First-principles data

We ran r2SCAN on S bound to the Si vacancy in CoSi (P2₁3) (S next to 7 Co and 6 Si) and found that its vibrational energy ħω of S in the fixed host (lowest of three modes) is 35 meV, its vibrational energy ħω of S in the fixed host (middle of three modes) is 35 meV and its vibrational energy ħω of S in the fixed host (highest of three modes) is 42 meV.